Simulation summary

We ran r2SCAN shifted to the HSE06 gap on Np3S5 (Pnma) and found that its RI at 589 nm (along a) is 2.94, its refractive index along the b axis at 589 nm is 2.97 and its refractive index nc at 589 nm is 3.14. We ran r2SCAN+U shifted to the HSE06 gap on Li₅VO₉P₂ (#72) and found that its RI at 589 nm (along a) is 1.65, its refractive index along the b axis at 589 nm is 1.66 and its refractive index nc at 589 nm is 2.04. When Be₂Cm₂GeO₇ (#113) is calculated with r2SCAN shifted to the HSE06 gap, the index of refraction at 589 nm for light polarized perpendicular to the c-axis is 1.95 and the refractive index nc at 589 nm is 1.91. We ran r2SCAN shifted to the HSE06 gap on HfNa₂KF₈ (#10) and found that its refractive index at 589 nm at 6° to the c axis is 1.38, its refractive index along the b axis at 589 nm is 1.39 and its 589 nm index of refraction with vibration direction approximately normal to (100) is 1.58. We ran r2SCAN+rVV10 shifted to the HSE06 gap on C₁₂H₆F₂N₂O₄Zn (#43) and found that its RI at 589 nm (along a) is 1.76, its refractive index along the b axis at 589 nm is 1.85 and its refractive index nc at 589 nm is 1.63. We ran r2SCAN shifted to the HSE06 gap on RhMgCuF₆ (#102) and found that its index of refraction at 589 nm for light polarized perpendicular to the c-axis is 0.07 and its refractive index nc at 589 nm is 0.73. When CsScGeS4 (P21/m) is calculated with r2SCAN+rVV10 shifted to the HSE06 gap, the refractive index at 589 nm at 32° to the c axis is 2.29, the refractive index along the b axis at 589 nm is 2.34 and the index of refraction at 13° to the a-axis for a wavelength of 589 nm is 2.45. We ran r2SCAN shifted to the HSE06 gap on Cs₂PtC₂O₆ (#12) and found that its refractive index at 589 nm at 15° to the c axis is 1.63, its index of refraction at 12° to the a-axis for a wavelength of 589 nm is 1.72 and its refractive index along the b axis at 589 nm is 1.80. When KHTeO₃ (#2) is calculated with r2SCAN shifted to the HSE06 gap, the refractive index at 589 nm in a direction 38° from the b axis is 1.70, the refractive index at 589 nm in a direction 53° from the b axis is 1.80 and the refractive index at 589 nm at 37° to the c axis is 1.83. When C₁₃H₉N₃O₆S₂ (#2) is calculated with r2SCAN+rVV10 shifted to the HSE06 gap, the 589 nm index of refraction with vibration direction approximately normal to (100) is 1.82, the refractive index at 589 nm in a direction 45° from the b axis is 2.13 and the refractive index at 589 nm at 38° to the c axis is 2.24. We ran r2SCAN shifted to the HSE06 gap on ZrMg₂S₄ (#91) and found that its index of refraction at 589 nm for light polarized perpendicular to the c-axis is 2.59 and its refractive index nc at 589 nm is 2.60. We ran r2SCAN+U shifted to the HSE06 gap on MoSrF₆ (#149) and found that its index of refraction at 589 nm for light polarized perpendicular to the c-axis is 1.52 and its refractive index nc at 589 nm is 1.55. When Sn₄AlSe₆ (#1) is calculated with r2SCAN+rVV10 shifted to the HSE06 gap, the index of refraction at 13° to the a-axis for a wavelength of 589 nm is 3.49, the refractive index at 589 nm at 27° to the c axis is 3.50 and the refractive index at 589 nm in a direction 22° from the b axis is 4.14. We ran r2SCAN+rVV10 shifted to the HSE06 gap on SnAt₂ (#186) and found that its index of refraction at 589 nm for light polarized perpendicular to the c-axis is 3.57 and its refractive index nc at 589 nm is 3.44. We ran r2SCAN shifted to the HSE06 gap on BaLiRbF₄ (#63) and found that its RI at 589 nm (along a) is 1.51, its refractive index along the b axis at 589 nm is 1.52 and its refractive index nc at 589 nm is 1.51. We ran r2SCAN+rVV10 shifted to the HSE06 gap on SnLiNaBr₄ (#74) and found that its RI at 589 nm (along a) is 2.08, its refractive index along the b axis at 589 nm is 2.09 and its refractive index nc at 589 nm is 2.10. When AgB₂S₄O₁₆ (#2) is calculated with r2SCAN shifted to the HSE06 gap, the index of refraction at 40° to the a-axis for a wavelength of 589 nm is 1.59, the refractive index at 589 nm in a direction 34° from the b axis is 1.72 and the refractive index at 589 nm at 48° to the c axis is 1.81. We ran r2SCAN+rVV10 shifted to the HSE06 gap on PaCs₂S₃ (#12) and found that its refractive index at 589 nm normal to the ab plane is 2.09, its refractive index along the b axis at 589 nm is 2.13 and its RI at 589 nm (along a) is 2.13. We ran r2SCAN+U+rVV10 shifted to the HSE06 gap on AuMnCs₂Cl₆ (#139) and found that its index of refraction at 589 nm for light polarized perpendicular to the c-axis is 1.84 and its refractive index nc at 589 nm is 2.13. We ran r2SCAN+rVV10 shifted to the HSE06 gap on NbNa₂FrSe₄ (#121) and found that its index of refraction at 589 nm for light polarized perpendicular to the c-axis is 2.42 and its refractive index nc at 589 nm is 2.43. When AuMgLaTe₃ (#11) is calculated with r2SCAN+rVV10 shifted to the HSE06 gap, the 589 nm index of refraction with vibration direction approximately normal to (100) is 3.80, the refractive index along the b axis at 589 nm is 4.04 and the refractive index at 589 nm at 3° to the c axis is 4.09. When YPS4 (C2/m) is calculated with r2SCAN+rVV10 shifted to the HSE06 gap, the refractive index at 589 nm at 23° to the c axis is 2.29, the refractive index along the b axis at 589 nm is 2.38 and the index of refraction at 20° to the a-axis for a wavelength of 589 nm is 2.44. We ran r2SCAN+rVV10 shifted to the HSE06 gap on Cu₂LiFrCl₄ (#23) and found that its RI at 589 nm (along a) is 1.74, its refractive index along the b axis at 589 nm is 1.72 and its refractive index nc at 589 nm is 1.75. We ran r2SCAN+rVV10 shifted to the HSE06 gap on GaAuI₂Br₂ (#1) and found that its refractive index at 589 nm at 24° to the c axis is 2.03, its index of refraction at 39° to the a-axis for a wavelength of 589 nm is 2.13 and its refractive index at 589 nm in a direction 48° from the b axis is 2.31. When TiScLa₂S₆ (#14) is calculated with r2SCAN shifted to the HSE06 gap, the index of refraction at 38° to the a-axis for a wavelength of 589 nm is 2.73, the refractive index at 589 nm in a direction 45° from the b axis is 2.93 and the refractive index at 589 nm at 41° to the c axis is 2.85. When FeLuRbS₃ (#11) is calculated with r2SCAN+rVV10 shifted to the HSE06 gap, the refractive index at 589 nm in a direction 16° from the b axis is 0.06, the index of refraction at 31° to the a-axis for a wavelength of 589 nm is 2.08 and the refractive index at 589 nm at 52° to the c axis is 2.66. When zircon-type lutetium phosphate is calculated with r2SCAN shifted to the HSE06 gap, the index of refraction at 589 nm for light polarized perpendicular to the c-axis is 1.75 and the refractive index nc at 589 nm is 1.82. Measurements on LuPO4 (I41/amd) find a refractive index of 1.675 (at 589 nm, in the basal plane) and a refractive index of 1.855 (at 589 nm, along c). When CsB₇O₁₂H₂ (#15) is calculated with r2SCAN shifted to the HSE06 gap, the index of refraction at 6° to the a-axis for a wavelength of 589 nm is 1.52, the refractive index along the b axis at 589 nm is 1.52 and the refractive index (589 nm, nearly ⊥ ab plane) is 1.58. When Na2In2GeS6 (Cc) is calculated with r2SCAN+rVV10 shifted to the HSE06 gap, the refractive index along the b axis at 589 nm is 2.20, the index of refraction at 14° to the a-axis for a wavelength of 589 nm is 2.25 and the refractive index at 589 nm at 33° to the c axis is 2.26. We ran r2SCAN+rVV10 shifted to the HSE06 gap on NpRb₃Cl₇ (#8) and found that its index of refraction at 12° to the a-axis for a wavelength of 589 nm is 1.68, its refractive index at 589 nm at 50° to the c axis is 1.71 and its refractive index along the b axis at 589 nm is 1.73. When DyP5 (P21/m) is calculated with r2SCAN shifted to the HSE06 gap, the refractive index nc at 589 nm is 3.48, the refractive index along the b axis at 589 nm is 3.79 and the refractive index at 589 nm normal to the bc plane is 3.91. When Ag₆BrF₇ (#146) is calculated with r2SCAN shifted to the HSE06 gap, the index of refraction at 589 nm for light polarized perpendicular to the c-axis is 0.80 and the refractive index nc at 589 nm is 1.50.